Formula	Space group	System	Theory	Remark	Result
amorphous In-Ga-Zn-O (In:Ga:Zn = 10:1:1)	-	O atom (bonded to 2 In, 1 Ga and 1 Zn; 3.94 Å from the defect) at interstitial H (charge -1; as H on metal; nearest metals In at 1.8 Å, In at 1.9 Å, Ga at 3.1 Å, Ga at 3.3 Å and In at 3.3 Å)	LAK on r2SCAN geometries	such values missed their lab check; a learned potential made the glass; usually not the lowest form at this charge; includes a lasting rearrangement of the glass	quadrupole coupling C_Q of ¹⁷O -2.82 MHz
palladium	No. 225	bound vacancy–chlorine pair, vacancy creation plus Cl insertion from a Cl2 gas reservoir, Cl–Pd coordination number 12	PBEsol on rescaled r2SCAN geometries	not checked against measurements; run without spin, though r2SCAN would give the crystal moments	solution energy (without zero-point energy) 1.35 eV; solution energy (with zero-point energy from r2SCAN) 1.36 eV
hydroxylated α-cristobalite SiO2(101) (single silanols, 4.9 OH/nm²)	-	Ga atom (bonded to 3 C, and to O of the surface) of intact adsorbed GaEt3, θ = 0.61 nm⁻²	r2SCAN+rVV10	-	shortest bond length Ga-C 1.98 Å; longest bond length Ga-C 2.00 Å; bond length Ga-O (to the surface) 2.21 Å; height above the adsorbate-free surface's top heavy atom 2.0 Å
α-Al2O3	R-3c	F on O's site, charge -1, F relaxed off the site, like an interstitial beside a vacancy, no free-carrier scattering, 1e20 defects/cm³	PBEsol (partly with r2SCAN force constants) + T-matrix and Boltzmann transport	the same calculation in r2SCAN missed its lab check on dopants that give free carriers	mean phonon-defect scattering rate from the mass change alone (2 THz) 0.00096 ns⁻¹; mean phonon-defect scattering rate from the mass change alone (3 THz) 0.0050 ns⁻¹; mean phonon-defect scattering rate from the mass change alone (4 THz) 0.016 ns⁻¹; mean phonon-defect scattering rate from the mass change alone (6 THz) 0.099 ns⁻¹; mean phonon-defect scattering rate from the mass change alone (8 THz) 0.25 ns⁻¹; mean phonon-defect scattering rate from the mass change alone (12 THz) 4.7 ns⁻¹
β-Si3N4(0001) (θ_F = 6.0 nm⁻², θ_NH = 6.0 nm⁻²)	-	ligand transfer F* + Al(CH3)3 → CH3* + AlF(CH3)2, which hands CH3 to a top Si atom (originally bonded to 3 N and 1 F), 1.50 nm² slab cell	ωB97M-V//r2SCAN+rVV10 with a CCSD(T) cluster correction	not checked against measurements	adsorption energy before reaction (negative if bound) -0.74 eV; reaction energy (from the separated reactants to the separated products) -0.44 eV; reaction energy (from the separated reactants to the adsorbed products, before desorption) -0.96 eV; desorption energy of the gaseous product 0.52 eV
non-crystalline InGaZnO4	-	O atom (bonded to 1 In, 1 Ga and 2 Zn; 2.75 Å from the defect) at interstitial H (charge -1; as H on metal; nearest metals Ga at 1.6 Å, Zn at 2.0 Å, Ga at 2.8 Å, In at 3.0 Å and Ga at 3.3 Å)	LAK on r2SCAN geometries	such values missed their lab check; a learned potential made the glass; usually not the lowest form at this charge; includes a lasting rearrangement of the glass	quadrupole coupling C_Q of ¹⁷O -2.40 MHz
the gas-phase silylation Si(CH3)4 + SiH4 → CH3Si(CH3)2SiH3 + CH4	-	-	transition-state theory with Eckart tunneling on PW6B95-D3(BJ)//ωB97X-D3(BJ)	not checked against measurements	log10 of the rate constant in cm³ molecule⁻¹ s⁻¹ (100 °C, high-pressure limit) -56.5; log10 of the rate constant in cm³ molecule⁻¹ s⁻¹ (200 °C, high-pressure limit) -47.2; log10 of the rate constant in cm³ molecule⁻¹ s⁻¹ (300 °C, high-pressure limit) -41.0; log10 of the rate constant in cm³ molecule⁻¹ s⁻¹ (400 °C, high-pressure limit) -36.7
copper dialuminide	No. 140	migration of the H interstitial	PBEsol on rescaled r2SCAN geometries	not checked against measurements; in at least one functional the barrier is too small to resolve	migration barrier for diffusion along [001] (without zero-point energy) 0.01 eV; migration barrier for diffusion along [001] (with zero-point energy from r2SCAN) -0.02 eV
antipolar Pbca-HfO2 with 6.25% of the host cations replaced by aluminum and 1.56% of the oxygen sites left vacant to compensate	-	coherent with the (001) plane of the polar phase at -2% biaxial strain, in its own most stable orientation, one SQS supercell (Hf30Al2O63)	DFT (LDA)	not checked against measurements	energy relative to the polar Pca21 film -27.2 meV per formula unit
AlHMe2 adsorbed on a free monolayer of MoS2	-	undissociated, 0.72 molecules/nm²	r2SCAN+rVV10	-	net Bader charge on the adsorbate 0.05 e; vacuum level shift on adsorption 0.24 eV
quartz-type germanium dioxide	-	F-for-O substitution, charge 0, spin 1/2, about C1 symmetry, nucleus: F with 1 Ge at 1.74 Å, part of the defect, 2.49 Å from the atom with the most spin	PBEsol on HSE06 geometries	this charge is never the stable one; in a test radical the isotropic part was over 25% off the all-electron value	isotropic ¹⁹F hyperfine coupling a 648 MHz; axial ¹⁹F hyperfine coupling b (A∥ = a + 2b) 105 MHz
Ir	Fm-3m	free-standing 1.09 nm thick (110) film, 8 atomic layers, 300 K, current along [1-10]	DFT-r2SCAN	not checked against measurements; a lower magnetic state may have been missed; magnetic here, unlike the bulk, perhaps spuriously; functionals differ widely on its moments	ballistic conductance per width 21.6 G₀/nm; ballistic conductance per cross-sectional area 1.54 ×10¹⁵ S/m²; ratio to the bulk's ballistic conductance per area 0.766; ratio to the bulk's conductivity (at the same constant relaxation time) 0.570; share of the ballistic conductance in the majority spin channel 55 %
one Li atom on substrate-free graphene with a V_6 hole (one C6 ring removed) and one F attached to each of its 6 rim atoms	-	-	rev-vdW-DF2 on r2SCAN+rVV10 geometries	the same calculation in r2SCAN+rVV10 missed its lab check	binding energy (at its deepest site, against the free atom, positive if bound) 2.91 eV; energy relative to an adatom on the pristine sheet (at its deepest site) -1.60 eV
gas-phase reaction Mg(NEtMe)2 → Mg(NEtMe) + NEtMe	-	-	ωB97M-V//PBE0-D3(BJ)	not checked against measurements	bond dissociation enthalpy at 298 K 296.8 kJ/mol; Gibbs energy of reaction at 298 K and 1 bar 241 kJ/mol; Gibbs energy of reaction at 500 K and 1 bar 201 kJ/mol; Gibbs energy of reaction at 700 K and 1 bar 161 kJ/mol
rock-salt TiN	Fm-3m	In on Ti's site next to a vacancy of Ti, in the lowest form on its migration path	RPBE	a rival form or path lies close; not checked against measurements	relaxation volume 4.4 Å³
a shorted capacitor of wurtzite Al0.67Sc0.33N (0001) between Pt(111) electrodes	-	8 cation planes thick, ordered alloy with zigzag chains of the rarer cation, at +2% biaxial strain, fcc Pt strained to fit the film, abrupt single-domain model	spin-polarized r2SCAN+rVV10 on geometries relaxed without spin	the same calculation in HSE06 missed its lab check	electron barrier (interface that the polarization points away from) 1.61 eV; electron barrier (interface that the polarization points toward) 1.70 eV; hole barrier (interface that the polarization points away from) 1.17 eV; hole barrier (interface that the polarization points toward) 1.07 eV